First-principles data

Ag$_{4}$Co in Ibam (+1.5% uniaxial strain along [100]) was studied in r2SCAN+SOC, where its net magnetic moment equals 0.37 μB per atom.
Li$_{14}$Mn$_{2}$O$_{9}$ in P-3 (+3% biaxial strain in the (0001) plane, other dimensions held) was studied in PBEsol+U, where its net magnetic moment equals 0.40 μB per atom.
CrRhNi$_{2}$ in F222 (+1.2% biaxial strain in the (001) plane) was studied in mBEEF, where its net magnetic moment equals 0.22 μB per atom.
Within TPSS, FeNiP in P-62m is found to have a net magnetic moment of 0.41 μB per atom.
FeTeBr in R3m was studied in rVV10 (remark: not the ground state), where its net magnetic moment equals 0.34 μB per atom.
Within SCAN+rVV10, KNaMnCl$_{6}$ in P312 is found to have a net magnetic moment of 0.33 μB per atom.
Co$_{3}$Al$_{2}$Se$_{6}$ in R3 (spins up-up-down) was studied in WC, where its net magnetic moment equals 0.20 μB per atom.
Within AM05, Fe$_{3}$PtNi$_{2}$ in Cmmm (+1.2% shear strain between [001] and [100]) is found to have a net magnetic moment of 1.61 μB per atom.
Co$_{4}$Pt$_{5}$Cu in P4/mmm (+1% biaxial strain in the (001) plane) was studied in DFT (PBEsol), where its net magnetic moment equals 0.93 μB per atom.
MgLa$_{2}$FeO$_{6}$ in C2/m (at 6 GPa) was studied in MS-B86bl, where its net magnetic moment equals 0.20 μB per atom.
KAc$_{2}$OsSe$_{6}$ in Fm-3m was studied in DFT (PBEsol), where its net magnetic moment equals 0.07 μB per atom.
CrAu$_{5}$ in C2/m (+2% uniaxial strain along [001]) was studied in r2SCAN meta-GGA, where its net magnetic moment equals 0.00 μB per atom.
Within MN15-L, ZrTa$_{2}$Fe$_{3}$ in P4/mmm (+2.4% biaxial strain in the (001) plane) is found to have a net magnetic moment of 0.52 μB per atom.
SrFe$_{2}$HfO$_{6}$ in P-6m2 was studied in DFT-LDA, where its net magnetic moment equals 0.98 μB per atom.
Ti2SiCrC4 in P3m1 (on the lattice of Ti2SiMoC4) was studied in v2-sregTM, where its net magnetic moment equals 0.25 μB per atom.
NpAs$_{2}$ (neptunium diarsenide) in P4/nmm was studied in HSE06 hybrid DFT, where its net magnetic moment equals 1.04 μB per atom.
Within r2SCAN meta-GGA, Na$_{2}$CoSe$_{2}$ in Ibam (spins up-up-down) is found to have a net magnetic moment of 0.20 μB per atom.
Y2IrCo3 in R-3m was studied in r2SCAN meta-GGA, where its net magnetic moment equals 0.66 μB per atom.
Mn$_{2}$SeTe in Cm was studied in PBE0, where its net magnetic moment equals 0.00 μB per atom.
Ru6Cu2IrCo6 in Cm (-0.8% uniaxial strain along [001]) was studied in HISS (remark: not the ground state), where its net magnetic moment equals 1.47 μB per atom.
Within DFT (PBEsol), TlFeO3 in R-3, No. 148 (remark: doubtful: it relaxed to a cell whose proportions differ from the given one's by over 8%) is found to have a net magnetic moment of 0.00 μB per atom.
Gd$_{3}$Ag$_{3}$Si$_{2}$Ge in P-62m was studied in PBEsol+SOC, where its net magnetic moment equals 2.33 μB per atom.
Within DFT (PBEsol), NiCu in Pm-3m is found to have a net magnetic moment of 0.09 μB per atom.
Within HSE06 hybrid DFT, InFeGaF$_{6}$ in C2 (spins 90° spiral) is found to have a net magnetic moment of 0.00 μB per atom.
Sr2RuFeO6 in C2/m (+1% uniaxial strain along [100], other dimensions held) was studied in r2SCAN meta-GGA (remark: doubtful: two programs disagree under PBEsol), where its net magnetic moment equals 0.80 μB per atom.
Within HSE06 hybrid DFT, CrSnS$_{2}$ in R-3m (spins parallel) is found to have a net magnetic moment of 0.75 μB per atom.
VWS2Se2 in P-3m1 was studied in HSE06+D3(BJ), where its net magnetic moment equals 0.16 μB per atom.
RuFe$_{2}$ZnC in P4/mmm (+2.4% uniaxial strain along [001]) was studied in mBEEF, where its net magnetic moment equals 0.84 μB per atom.
Cs$_{2}$KNiF$_{6}$ in Fm-3m was studied in AM05+SOC, where its net magnetic moment equals 0.10 μB per atom.
Within HSE06 hybrid DFT, DyPtPb in F-43m (on the lattice of DyAuPb) is found to have a net magnetic moment of 1.81 μB per atom.
Within HSE06 hybrid DFT, RbSmO$_{2}$ in R-3m is found to have a net magnetic moment of 1.25 μB per atom.
Within HSE06 hybrid DFT, alpha-ferric oxide (at 10 GPa) (remark: doubtful: the result may owe much to the strain of another method's geometry) is found to have a net magnetic moment of 0.40 μB per atom. In the lab, Fe2O3 (α (hematite), R-3c) at ambient pressure shows a saturation moment per atom of 0.002 μB (in a saturating field, along perpendicular to [111], weak ferromagnetic moment of canted antiferromagnet).